Computed values

Compound & Space group & Case & Functional & Remark & Result \\
\hline
Ba2ScNbO6 & P4/mmm, #123 & uniaxial ε_[110] = +3%, ε_⊥ = 0 & DFT-PBEsol & doubtful & mean electron mass 0.44 m_e \\
Pt3PdGe4 & Pm, #6 & [010] axis strained uniaxially by -1% & PET-OMAD-S (machine-learned potential) & - & volume 16.0 Å³/atom \\
Ti2GeO & Cmmm, #65 & - & RPBE & - & density of states within about 0.2 eV of the Fermi level 0.349 states/eV per atom; mean Fermi velocity 3.467 10⁵ m/s \\
rock-salt NbC & Fm-3m & +0.8% biaxial strain in the (001) plane & MEAM (force field) & - & energy relative to the unstrained cell 2.676 meV/atom; mean in-plane stress, positive in tension 4.446 GPa \\
Ag4PdCoSn2 & Pm, #6 & - & DFT-PBE & doubtful: it relaxed to a cell whose proportions differ from the given one's by over 8% & net moment 0.20 μB/atom \\
Pb2OS & P-4m2, #115 & - & DFT-HSE06 & - & calculated smallest direct gap 1.135 eV \\
SrCaCo2O5 & Pmmm & - & DFT-PBEsol & - & lattice constant a 3.582 Å; lattice constant b 5.367 Å; lattice constant c 5.393 Å; density 5.215 g/cm³; mean distance to the nearest neighbour 1.983 Å; shortest distance from O to its first shell of neighbours 1.791 Å \\
Ca2InSbO6 & P4/mmm, #123 & - & DFT-PBEsol & - & lowest optical phonon at the zone centre (negative if imaginary) -136.9 cm⁻¹; mean electronic relative permittivity 4.351; long-wavelength refractive index (mean over directions) 2.086; birefringence (extraordinary less ordinary index) 0.011 \\
TaVCo4 & F-43m & -3.6% uniaxial strain along [001] & DFT-PBEsol & doubtful & net moment 0.06 μB/atom \\
KNbS3 & R3m, #160 & [0001] axis strained uniaxially by +0.75% & DFT-PBE & - & volume 24.2 Å³/atom \\
Cu3TaAs2I2 & Cmm2 & - & PW91 & - & volume 25.7 Å³/atom \\
sodium lanthanum titanate (NaLaTi2O6) & I-42m, #121 & - & DFT-PBEsol & - & energy of formation -3.10 eV/atom \\